DFT results

Formula; Symmetry; Method; Remark; V/N [Å3/atom]
Pd4Cd3Al; I4/mmm, tetragonal; N12; doubtful: it relaxed to a cell whose proportions differ from the given one's by over 8%; 16